{"compound": "LuCoC", "space_group": "P4_2/mmc", "method": "DFT-HSE06", "DOS near EF (about ±0.4 eV) [states/eV per atom]": 0.276, "spin polarisation in the vicinity of the Fermi level [%]": -29.31, "largest local spin magnetic moment μ_spin [Bohr magnetons]": 2.006}
{"compound": "ZrTi2InB", "space_group": "P4/mmm", "method": "DFT-r2SCAN", "heat of formation [eV per atom]": -0.47}
{"compound": "Sc3MnIn2", "space_group": "P4/mmm", "method": "HISS", "remark": "doubtful", "volume [Å³ per atom]": 21.9}
{"compound": "Ti2Ge5C7", "space_group": "R3m", "method": "optPBE-vdW", "theoretical smallest direct gap [eV]": 1.488}
{"compound": "PbCd2SeS2", "space_group": "Cm", "method": "DFT-PBEsol", "heat of formation [eV per atom]": -0.49}
{"compound": "vacancy-ordered double perovskite Cs2HfBr6", "method": "HSE06+BSE", "binding energy of the first direct exciton [eV]": 1.295, "spectral position of the lowest-energy bright exciton [eV]": 3.540, "refractive index at λ = 589 nm from the Bethe–Salpeter equation": 2.077}
{"compound": "Sr3Al2O6", "space_group": "I4/mmm", "method": "rigid-ion Morse (force field)", "lowest optical phonon frequency at Γ (imaginary shown as negative) [1/cm]": 80.98}
{"compound": "GaAlBAs3", "space_group": "P3m1", "system": "at 10 GPa", "method": "r2SCAN0", "theoretical VBM–CBM gap [eV]": 2.12}
{"compound": "Ba3P2S8", "space_group": "R-3m", "method": "DFT-PBEsol", "remark": "without LO-TO splitting", "maximum zone-center phonon frequency (no LO-TO splitting) [1/cm]": 561}
{"compound": "Ti3W", "space_group": "Pm-3n", "method": "DFT-PBEsol", "DOS near EF (about ±0.2 eV) [states/eV per atom]": 1.916}
{"compound": "CsKSe", "space_group": "P4/nmm", "method": "DFT-PBEsol", "incompressibility [GPa]": 16}
{"compound": "Ca2AgAl7", "space_group": "P-4m2", "system": "same cell size and shape as La2AgAl7", "method": "DFT-HSE06", "DOS near EF (about ±0.2 eV) [states/eV per atom]": 0.220}
{"compound": "SrPtP", "space_group": "P-6m2", "method": "mBEEF", "DOS near EF (about ±0.2 eV) [states/eV per atom]": 0.388, "average vF [10⁵ m/s]": 7.009}
{"compound": "Ba2MgS3", "space_group": "Immm", "method": "DFT-HSE06", "average electron effective mass [m_0]": 0.43}
{"compound": "Li2MnSnSe4", "space_group": "I-4", "system": "-1.5% biaxial strain in the (001) plane", "method": "DFT-r2SCAN", "magnetic moment [μB per atom]": 0.00}
{"compound": "InGaAlVAs4", "space_group": "Pm", "method": "r2SCAN0", "remark": "doubtful: the step to a band edge, which was taken from another method's bands, may not hold here", "theoretical VBM–CBM gap [eV]": 2.08}
{"compound": "SrPbCu4O4", "space_group": "I-4m2", "method": "MACE-MPA-0 (machine-learned potential)", "heat of formation [eV per atom]": -1.12}
{"compound": "CsKLiBi", "space_group": "R3m", "method": "DFT-PBEsol", "heat of formation [eV per atom]": -0.39}
{"compound": "Ta2Nb3HfC6", "space_group": "P3m1", "method": "DFT-r2SCAN", "ρab (phonon-limited, 300 K) [μΩ-cm]": 29.87, "phonon-limited resistivity along the c axis at 300 K [μΩ-cm]": 35.75, "dimensionless electron–phonon coupling λel-ph": 0.872, "300 K electron mean free path [nm]": 3.431}
{"compound": "V6PtGa", "space_group": "Pm-3", "method": "DFT-r2SCAN", "volume [Å³ per atom]": 13.6}
{"compound": "Mg2In3GaO8", "space_group": "R-3m", "method": "TASK", "average electron effective mass [m_0]": 0.33}
{"compound": "ZnNbF6", "space_group": "P312", "system": "external pressure of 20 GPa", "method": "DFT-r2SCAN", "lowest optical phonon frequency at Γ (imaginary shown as negative) [1/cm]": 95.28}
{"compound": "Hg4SSe2Te", "space_group": "P-4m2", "method": "DFT-PBEsol", "theoretical VBM–CBM gap [eV]": 0.00}
{"compound": "Ag2Sc2SSe3", "space_group": "C2", "method": "SG4", "average electron effective mass [m_0]": 1.05}
{"compound": "Na3BiS4", "space_group": "I-43m", "system": "same cell size and shape as Na3SbS4", "method": "MGGAC", "theoretical smallest direct gap [eV]": 1.743}
{"compound": "Cu2CdSiO3Se", "space_group": "Cm", "method": "DFT-r2SCAN", "volume [Å³ per atom]": 13.9}
{"compound": "Au3B2", "space_group": "R-3c", "method": "PET-OMAD-S (machine-learned potential)", "heat of formation [eV per atom]": 0.49}
{"compound": "RbCs4AuP2", "space_group": "R-3m", "method": "DFT (LDA)", "lowest optical phonon frequency at Γ (imaginary shown as negative) [1/cm]": 33.51}
{"compound": "Cd5SeTe4", "space_group": "R3m", "system": "(0001) biaxial strain, ε = -3%", "method": "DFT-r2SCAN", "remark": "without LO-TO splitting", "maximum zone-center phonon frequency (no LO-TO splitting) [1/cm]": 190}
{"compound": "YSc2In3N6", "space_group": "P-3m1", "method": "DFT-HSE06", "theoretical smallest direct gap [eV]": 2.160}
{"compound": "Sn3SbO4F3", "space_group": "R3", "method": "DFT (LDA)", "remark": "doubtful: it includes the strain energy of another functional's geometry", "heat of formation [eV per atom]": -1.90}
{"compound": "Fe6ZnGe", "space_group": "P4/mmm", "method": "r2SCAN+rVV10", "magnetic moment [μB per atom]": 1.83}